According to PBE0-D3(BJ)//ωB97X-D3(BJ), the gas-phase dissociative ionization e⁻ + GeCl(OH)2 → GeCl(OH)⁺ + OH + 2 e⁻ (remark: not checked against measurements) has a reaction threshold energy from thermochemistry at 0 K of 11.97 eV.

According to r2SCAN+rVV10, a single Ru adatom on Ta(110) with In in a quarter of its top layer (remark: not checked against measurements; the added element's arrangement is assumed) has a ΔE_hop, easy direction of 1.892 eV and an Ea (exchange mechanism, adatom with surface atom) of 1.553 eV.

According to r2SCAN+rVV10, MoCl5 adsorbed on a full inhibitor layer of 1-hexyne (bound by BuCCH → C6H9* + ½ H2; 5.4 per nm²), less one molecule per cell, on bare (110) face of tungsten (in-plane cell area 1.48 nm²) (remark: the adsorbed precursor is ionized, so this holds only at about one per cell) has a shortest Cl–H distance between the molecule and an inhibitor (Cl in the molecule, H in the inhibitor) of 2.70 Å, a height of the precursor Mo atom above the topmost heavy atom of the undisturbed layer of 0.9 Å and a net QTAIM (Bader) charge of the adsorbed species of -0.62 e.

According to r2SCAN+rVV10//rev-vdW-DF2, the reaction Ru(tmm)(CO)3* → Ru(CH2C(CH)CH2)(CO)3* + H* on Ru(0001) precovered with 7.5 NH per nm² (1.59 nm² cell, tmm: trimethylenemethane) (remark: the same calculation in rev-vdW-DF2 missed its lab check on clean surfaces' barriers) has an activation energy from the adsorbed reactant of 0.47 eV, a transition-state level on the energy profile, with the gas-phase reactant as zero of -2.85 eV and a ΔEa,app (covered − clean), with gas-phase reference states of 0.77 eV.

According to DFT-HSE06, a C atom occupying an Al lattice site in AlN (charge +2, spin 1/2, about Cs symmetry, nucleus: Al with 4 N at 1.88 to 1.90 Å, 3.37 Å from the atom with the most spin) has an e²qQ/h of ²⁷Al of 1.81 MHz, an asymmetry parameter η of 0.09 and a net spin within the atom's Voronoi cell of -0.001 electrons.

At the PBE0-D3(BJ) level, gaseous Cu(nacnac)(vtms) (nacnac: N,N'-dimethyl-2,4-pentanediiminato, vtms: vinyltrimethylsilane) shows a Cu-N bond length (central atom to ligand) of 1.917 Å, a d_min(Cu-C), central atom to ligand of 1.967 Å, an upper end of the range of central Cu to ligand C distances of 1.985 Å, a q_IAO of the central Cu of 0.93 e and a Bader partial charge on the Cu centre of 0.71 e.

According to RPBE//rev-vdW-DF2, Si2H6 adsorbed on Si-terminated NbSi2(10-12) precovered with 5.2 I per nm² (1.53 nm² cell) (remark: the same calculation in rev-vdW-DF2 missed its lab check on clean surfaces; the surface itself rearranges; an adsorbed state may be short-lived; it may split as it lands; it binds differently on the clean surface) has a change in adsorption energy relative to the clean surface (positive = weaker binding) of 0.58 eV.

At the DFT-r2SCAN level, an O atom (bonded to 4 In; to 3 In without the defect; 2.84 Å from the defect) at interstitial H (charge -1; as H on metal; nearest metals In at 1.8 Å, In at 2.0 Å, Ga at 3.3 Å, Ga at 3.4 Å and Ga at 3.5 Å) in amorphous indium gallium oxide with an atomic In:Ga ratio of 3:1 (remark: not checked against measurements; a learned potential made the glass; usually not the lowest form at this charge; includes a lasting rearrangement of the glass; without the cell's charged background, about 0.2 eV higher per unit of positive charge; with the core hole its sign may differ) shows an initial-state O 1s core-level binding energy shift relative to the O average in the defect-free film of -0.50 eV and a change in the atom's initial-state O 1s binding energy on introducing the defect of -0.42 eV.